Computed values

[r²SCAN] Pr₂O₂(CO₃) [Fmm2, no. 42]: V/N = 13.9 Å³/atom
[r2SCAN+rVV10] defect chalcopyrite CdIn2Se4 [I-4]: V/N = 28.6 Å³/atom
[r2SCAN+U] Mg₆FeO₈ [Fm3̄m, no. 225]: compression modulus = 153 GPa
[r2SCAN+U] Mg₂V₄O₉ [Cc, no. 9]: maximum local magnetic moment = 1.42 μB, magnetization = 0.47 T, energy of the lowest non-ferromagnetic order relative to the ferromagnetic state = 17 meV per magnetic atom
[Boltzmann equation in r2SCAN] BaIn2Te4 [Cccm]: wave-like tunneling fraction of the lattice thermal conductivity at 300 K from the Boltzmann transport equation with r2SCAN = 5.46 %, ratio of the largest to the smallest principal lattice thermal conductivity at 300 K calculated with r2SCAN = 1.83, lowest directional κL at 300 K (r2SCAN) = 0.98 W m⁻¹ K⁻¹, mean phonon Γ/ω (r2SCAN, 300 K) = 1.8 %, isotropic average of the lattice thermal conductivity tensor at 300 K (Boltzmann transport, r2SCAN meta-GGA) = 1.25 W m⁻¹ K⁻¹
[r2SCAN, with HSE06's ε∞] Li₂MnSiS₄ [I4̄, no. 82]: max. k_t² = 0.9 %, maximum longitudinal piezoelectric voltage coefficient = 69.8 mV m/N, (e31,f²/ε)_max = 0.9 GPa, maximum thickness-shear electromechanical coupling coefficient k² = 2.5 %
[HSE] Li4TiO4 [Cmcm]: ion-clamped dielectric constant = 2.99, min ω_opt(Γ) = 113 cm-1, top of the phonon spectrum at Γ with the LO–TO correction applied = 874 cm-1
[DD-RSH-CAM with spin-orbit coupling] CuAl₂AsSe₂ [I4̄m2, no. 119]: computed band gap = 2.26 eV
[r2SCAN+U] MnSn(PO₄)₂ [P2₁/m, no. 11]: E_form = -2.32 eV per atom
[r2SCAN+rVV10] Hf₂Bi [I4/mmm, no. 139]: E_form = -0.16 eV per atom
[r²SCAN] Li2SnGeS4 [I-42m]: total magnetic moment per atom = 0.00 μ_B/atom
[r²SCAN] Y₂S [P4/nmm, no. 129]: charge-current spin polarization Pj (majority spin positive) = 0.00 %, lowest intraband plasma frequency over all polarization directions = 1.10 eV, max. eigenvalue of the ωp tensor = 2.92 eV, resistivity × mean free path (ρλ) = 35.8 10⁻¹⁶ Ω m², resistivity × electron MFP, best axis = 25.6 10⁻¹⁶ Ω m², ρ × λ (worst-case axis) = 178.9 10⁻¹⁶ Ω m²